| Formula | Case | Theory | Vacuum-referenced highest occupied eigenvalue of the slab prior to the step [eV] | Energy of the lowest unoccupied state of the initial slab, referenced to vacuum [eV] | Vacuum-referenced energy of the slab's highest occupied state after reaction and desorption of any volatile product [eV] | Lowest unoccupied eigenvalue of the reacted slab, referenced to the vacuum level, with no gas-phase products present [eV] |
|---|---|---|---|---|---|---|
| (0001)-oriented β-Si3N4 covered by NH2 and NH species at respective areal densities of 6.0 and 6.0 per nm² | etch step (*N)2(*NH)Si(SH) + HCl(g) → (*N)2(*NH)SiCl + H2S(g) (HCl replacing SH), cell area 1.50 nm² | r²SCAN+rVV10 | -4.55 | -0.64 | -4.51 | -0.60 |
| SiO2(101) surface in the α-cristobalite phase with a silanol number of 4.9 OH/nm² (single silanols) | etch step (*CH2)SiF3 + HF(g) + NH3(g) → *CH3 + NH3(g) + SiF4(g) (HF breaking the last Si-C back bond, with NH3 as the proton's relay), cell area 1.63 nm² | r²SCAN+rVV10 | -8.29 | -1.57 | -8.14 | -1.48 |